| Compound | Symmetry | Functional | Result |
|---|---|---|---|
| TaReMoP3 | Amm2 | optB88-vdW | enthalpy of formation -0.53 eV/atom |
| PbCdO2 | C2/m | mBJ | calculated smallest direct gap 2.289 eV |